Computed values

Compound, Symmetry, System, Theory, Remark, Result
Cd₃Zn₂SSe₄, R3m, -, vdW-DF3-opt1, -, formation energy from the elements -0.61 eV/atom
3R-NbSe2, R3m, -1% uniaxial strain along [11-20], r2SCAN+D3(BJ), -, "N(E) within ~0.2 eV of EF 0.903 states/eV per atom; mean Fermi speed 2.381 10⁵ m/s; strain energy 0.919 meV/atom; σ (uniaxial, tension positive) -1.399 GPa"
Zn₂SnSe₃S, Cm, -, SG4, -, cell volume per atom 24.1 Å3/atom
Hf₂CrMn₂Fe, C2/m, -, r2SCAN+rVV10, doubtful: it includes the strain energy of another functional's geometry, formation energy from the elements -0.17 eV/atom
MgAcGeBr, R-3m, -, vdW-DF2, -, cell volume per atom 33.1 Å3/atom
La3YSb2Se2, Pm, -, DFT (r2SCAN), -, "density 6.153 g cm⁻³; mean distance to the closest neighbouring atom 3.073 angstrom; unit-cell edge length a 7.623 angstrom; lattice constant b 4.435 angstrom; unit-cell edge length c 7.685 angstrom; ∠(a, c) of the conventional cell 109.6 °"
VSn2S5Se, P3m1, on the lattice of ZrSn2S5Se, rVV10, without LO-TO splitting, ω_max(Γ) 326 cm-1
HfVNi2Ge4, P4mm, -, DFT-PBEsol, -, magnetic moment 0.10 Bohr magnetons per atom
BaPbBO₃Br, P3, -, DSH, -, computed Eg 6.61 eV
Sc₂Ni₂Ge, Immm, -, hybrid DFT (HSE06), -, cell volume per atom 15.6 Å3/atom
TiAgNiAl, F-43m, -, r2SCAN+rVV10, -, cell volume per atom 14.3 Å3/atom
SnTiSi₂O₇, C2, -, DFT (r2SCAN), -, formation energy from the elements -2.71 eV/atom